Computed values

V_Si near the interface of SiO2 on a strain-relaxed Si0.75Ge0.25(001) substrate, distance into Si0.75Ge0.25 from interface 1: 3.8 Å, first coordination shell of 1 Ge and 3 Si; HSE06 (remark: one site in one model; one charge is only metastable; includes a wider rearrangement of the stack; the defect moves or rebonds away from this site; not converged with the cell's size; this method missed its lab check); Et − Ev (0/-1), Si0.75Ge0.25: 1.25 eV; trap depth below the Si0.75Ge0.25 conduction band edge, 0/-1 transition: -0.24 eV; (0/-1) charge transition level above the VBM of amorphous SiO2: 5.41 eV; energy from the 0/-1 transition level up to the amorphous SiO2 CBM: 2.06 eV